First-principles data

Task: estimate the r²SCAN+rVV10 result for the removal of one surface atom as CuF2(g) on copper (100) surface, bare before adsorption, with 23.7 × 10¹⁴ F atoms/cm² adsorbed (1.01 nm² cell) (remark: not checked against measurements; a rebuilt layer, which a real surface needn't reach; an upper bound).
Answer: removal energy at the easiest site found, with any ligands taken from the surface 3.61 eV

Task: estimate the RPBE//r²SCAN+rVV10 result for the removal of one surface atom as LaCl3(g) on hexagonal La₂O₃(0001) with 5.8 HCl nm⁻² adsorbed on the initially clean surface (1.20 nm² cell) (remark: not checked against measurements; a rebuilt layer, which a real surface needn't reach; an upper bound).
Answer: removal energy at the easiest site found, with any ligands taken from the surface 3.10 eV

Q: What does RPBE//r²SCAN+rVV10 give for the removal of one surface atom as GaF3(g) on GaN(101̄0), starting from the clean surface, with 3.0 N per nm² each exchanged for 3 F (0.99 nm² cell) (remark: not checked against measurements; an upper bound)?
A: The removal energy at the easiest site found, with any ligands taken from the surface is 2.34 eV.

Q: What does rev-vdW-DF2//r²SCAN+rVV10 give for the removal of one surface atom as Rh(g) on rhodium (111) surface, bare before adsorption, with 1.3 × 10¹⁴ O atoms/cm² adsorbed (0.75 nm² cell) (remark: not checked against measurements; an upper bound; its electronic state is in doubt; r2SCAN+rVV10's magnetism here may be an artefact)?
A: The removal energy at the easiest site found, with any ligands taken from the surface is 7.53 eV.

Task: estimate the HSE06//r²SCAN+rVV10 result for the removal of one surface atom as H2O(g) on (001) surface of hydroxylated monoclinic ZrO₂, 7.5 bridging OH groups per nm², following adsorption of 0.9 HF per nm² (1.07 nm² cell) (remark: not checked against measurements; an upper bound).
Answer: removal energy at the easiest site found, with any ligands taken from the surface 1.35 eV

Task: estimate the rev-vdW-DF2//r²SCAN+rVV10 result for the removal of one surface atom as ZrO2(g) on initially bare ZrN(100), after replacing 4.8 N per nm² by O (0.84 nm² cell) (remark: not checked against measurements; an upper bound; r2SCAN+rVV10's magnetism here may be an artefact).
Answer: removal energy at the easiest site found, with any ligands taken from the surface 10.02 eV

Q: What does rev-vdW-DF2//r²SCAN+rVV10 give for the removal of one surface atom as H2O(g) on InGaZnO₄ (amorphous, initially bare) after HBr adsorption to a surface coverage of 6.0 per square nanometer (1.16 nm² cell) (remark: not checked against measurements; a rebuilt layer, which a real surface needn't reach; an upper bound; one patch of a glass that a learned potential made)?
A: The removal energy at the easiest site found, with any ligands taken from the surface is 0.65 eV.

Q: What does r²SCAN+rVV10 give for the removal of one surface atom as GeH3(g) on Ge(111) with a full top-site H termination (one H per top Ge atom) after adsorbing 4.8 H per nm² (1.25 nm² cell) (remark: not checked against measurements; a rebuilt layer, which a real surface needn't reach; an upper bound)?
A: The removal energy at the easiest site found, with any ligands taken from the surface is 3.00 eV.

Task: estimate the r²SCAN+rVV10 result for the removal of one surface atom as GeBr4(g) on initially bare Si0.5Ge0.5(100), with buckled dimers (p(2×2)), after adsorbing 13.1 Br per nm² (1.23 nm² cell) (remark: not checked against measurements; a rebuilt layer, which a real surface needn't reach; an upper bound; one random arrangement of the alloy).
Answer: removal energy at the easiest site found, with any ligands taken from the surface 2.38 eV

Q: What does rev-vdW-DF2//r²SCAN+rVV10 give for the removal of one surface atom as SrCl2(g) on rearranged form of hydroxylated tetragonal SrTiO3(001), SrO-ended, with OH that bridge two Sr and lattice OH, after adsorbing 6.6 HCl per nm² (1.21 nm² cell) (remark: not checked against measurements; a rebuilt layer, which a real surface needn't reach; an upper bound)?
A: The removal energy at the easiest site found, with any ligands taken from the surface is 3.75 eV.

Task: estimate the RPBE//r²SCAN+rVV10 result for the removal of one surface atom as SiF4(g) on rearranged bare-surface C54-TiSi₂(001) with 23.0 F atoms per nm² adsorbed (1.57 nm² cell) (remark: not checked against measurements; a rebuilt layer, which a real surface needn't reach; an upper bound; its electronic state is in doubt; r2SCAN+rVV10's magnetism here may be an artefact).
Answer: removal energy at the easiest site found, with any ligands taken from the surface -0.45 eV

Task: estimate the r²SCAN+rVV10 result for the removal of one surface atom as CF2(g) on initially bare diamond(100), with symmetric dimers (2×1), after adsorbing 4.0 HF per nm² (1.01 nm² cell) (remark: not checked against measurements; an upper bound; r2SCAN+rVV10's magnetism here may be an artefact).
Answer: removal energy at the easiest site found, with any ligands taken from the surface 8.40 eV

Q: What does r²SCAN+rVV10 give for the removal of one surface atom as GaF3(g) on (010) surface of β-Ga₂O₃, hydroxylated with 5.8 terminal and 5.8 bridging OH groups per nm², following adsorption of 2.9 HF per nm² (1.37 nm² cell) (remark: not checked against measurements; an upper bound; the starting surface has a lower form)?
A: The removal energy at the easiest site found, with any ligands taken from the surface is 5.68 eV.

Task: estimate the r²SCAN+rVV10 result for the removal of one surface atom as WBr4(g) on tungsten (110) surface, bare before adsorption, with 4.7 × 10¹⁴ Br atoms/cm² adsorbed (0.85 nm² cell) (remark: not checked against measurements; an upper bound).
Answer: removal energy at the easiest site found, with any ligands taken from the surface 11.14 eV

Task: estimate the rev-vdW-DF2//r²SCAN+rVV10 result for the removal of one surface atom as SiF4(g) on 4H-SiC(112̄0) with 22.4 F per nm² adsorbed onto the initially bare surface (1.07 nm² cell) (remark: not checked against measurements; a rebuilt layer, which a real surface needn't reach; an upper bound).
Answer: removal energy at the easiest site found, with any ligands taken from the surface 2.18 eV

Task: estimate the RPBE//r²SCAN+rVV10 result for the removal of one surface atom as TaCl3(g) on tantalum (110) surface, bare before adsorption, with 9.8 × 10¹⁴ Cl atoms/cm² adsorbed (0.92 nm² cell) (remark: not checked against measurements; an upper bound).
Answer: removal energy at the easiest site found, with any ligands taken from the surface 4.32 eV

Task: estimate the HSE06//r²SCAN+rVV10 result for the removal of one surface atom as H2O(g) on rearranged fluorinated (1̄11)-oriented monoclinic HfO₂ surface with F, after adsorption of 6.1 × 10¹⁴ HF molecules/cm² (1.31 nm² cell) (remark: not checked against measurements; a rebuilt layer, which a real surface needn't reach; an upper bound).
Answer: removal energy at the easiest site found, with any ligands taken from the surface 1.02 eV

Task: estimate the RPBE//r²SCAN+rVV10 result for the removal of one surface atom as AlBr3(g) on AlN(10-10), with one OH on each top Al and one H on each top N, after replacing 6.5 OH per nm² by Br (0.93 nm² cell) (remark: not checked against measurements; an upper bound; the starting surface has a lower form).
Answer: removal energy at the easiest site found, with any ligands taken from the surface 2.13 eV

Task: estimate the r²SCAN+rVV10 result for the removal of one surface atom as CoCl3(g) on cobalt (0001) surface, bare before adsorption, with 19.0 × 10¹⁴ Cl atoms/cm² adsorbed (0.63 nm² cell) (remark: not checked against measurements; a lower structure may exist; a rebuilt layer, which a real surface needn't reach; an upper bound).
Answer: removal energy at the easiest site found, with any ligands taken from the surface 2.52 eV

Q: What does HSE06//r²SCAN+rVV10 give for the removal of one surface atom as AlF3(g) on surface-fluorinated α-Al₂O₃(0001) having 15.3 bridge-bonded F/nm² and then taking up 4.4 HF/nm² (1.37 nm² cell) (remark: not checked against measurements; a rebuilt layer, which a real surface needn't reach; an upper bound)?
A: The removal energy at the easiest site found, with any ligands taken from the surface is 2.58 eV.

Q: What does rev-vdW-DF2//r²SCAN+rVV10 give for the removal of one surface atom as NH3(g) on originally adsorbate-free β-Si₃N₄(101̄0) following uptake of 9.1 H atoms nm⁻² (1.32 nm² cell) (remark: not checked against measurements; a rebuilt layer, which a real surface needn't reach; an upper bound)?
A: The removal energy at the easiest site found, with any ligands taken from the surface is 6.11 eV.

Q: What does r²SCAN+rVV10 give for the removal of one surface atom as SiF4(g) on initially unpassivated silicon (111), 2×2 adatom model with rest atoms, after adsorbing 11.7 fluorine atoms per nm² (1.53 nm² cell) (remark: not checked against measurements; a rebuilt layer, which a real surface needn't reach; an upper bound)?
A: The removal energy at the easiest site found, with any ligands taken from the surface is 1.86 eV.

Q: What does r²SCAN+rVV10 give for the removal of one surface atom as SiO(g) on (010) surface of NiSi (indexed in Pnma with b as the shortest axis), initially clean, following adsorption of 10.6 oxygen atoms per nm² (1.13 nm² cell) (remark: not checked against measurements; a rebuilt layer, which a real surface needn't reach; an upper bound; the starting surface has a lower form)?
A: The removal energy at the easiest site found, with any ligands taken from the surface is 4.78 eV.

Task: estimate the HSE06//r²SCAN+rVV10 result for the removal of one surface atom as PI3(g) on initially clean InP(110) after adsorption of 5.4 I atoms per nm² (1.47 nm² cell) (remark: not checked against measurements; a rebuilt layer, which a real surface needn't reach; an upper bound).
Answer: removal energy at the easiest site found, with any ligands taken from the surface 3.19 eV

Task: estimate the RPBE//r²SCAN+rVV10 result for the removal of one surface atom as MgF2(g) on MgO(111), fluorinated (13.1 μ-F per nm²), with 1.1 HF adsorbed per nm² (0.92 nm² cell) (remark: not checked against measurements; an upper bound).
Answer: removal energy at the easiest site found, with any ligands taken from the surface 4.02 eV

Task: estimate the RPBE//r²SCAN+rVV10 result for the removal of one surface atom as Nb(g) on niobium (110) surface, bare before adsorption, with 6.5 × 10¹⁴ Br atoms/cm² adsorbed (0.92 nm² cell) (remark: not checked against measurements; an upper bound).
Answer: removal energy at the easiest site found, with any ligands taken from the surface 7.53 eV

Q: What does r²SCAN+rVV10 give for the removal of one surface atom as Ag(g) on initially bare Ag(111), after adsorbing 1.2 H per nm² (0.86 nm² cell) (remark: not checked against measurements; an upper bound)?
A: The removal energy at the easiest site found, with any ligands taken from the surface is 3.80 eV.

Task: estimate the RPBE//r²SCAN+rVV10 result for the removal of one surface atom as Al(g) on aluminum (100) surface, bare before adsorption, with 0.8 × 10¹⁴ Br atoms/cm² adsorbed (1.27 nm² cell) (remark: not checked against measurements; an upper bound).
Answer: removal energy at the easiest site found, with any ligands taken from the surface 3.30 eV

Task: estimate the RPBE//r²SCAN+rVV10 result for the removal of one surface atom as HfF(g) on initially clean HfN(100) after adsorption of 2.5 F atoms per nm² (0.81 nm² cell) (remark: not checked against measurements; an upper bound).
Answer: removal energy at the easiest site found, with any ligands taken from the surface 6.60 eV

Task: estimate the r²SCAN+rVV10 result for the removal of one surface atom as GaBr(g) on initially bare GaAs(110), after adsorbing 5.9 Br per nm² (1.35 nm² cell) (remark: not checked against measurements; a rebuilt layer, which a real surface needn't reach; an upper bound).
Answer: removal energy at the easiest site found, with any ligands taken from the surface 2.65 eV

Task: estimate the HSE06//r²SCAN+rVV10 result for the removal of one surface atom as H2O(g) on (001) surface of monoclinic WO₃, bare at first, then loaded with 1.8 HBr per nm² (1.08 nm² cell) (remark: not checked against measurements; an upper bound).
Answer: removal energy at the easiest site found, with any ligands taken from the surface 0.99 eV

Task: estimate the rev-vdW-DF2//r²SCAN+rVV10 result for the removal of one surface atom as TaF5(g) on initially bare cubic TaN(100), after adsorbing 10.4 F per nm² (0.77 nm² cell) (remark: not checked against measurements; an upper bound; r2SCAN+rVV10's magnetism here may be an artefact; the starting surface has a lower form).
Answer: removal energy at the easiest site found, with any ligands taken from the surface 3.39 eV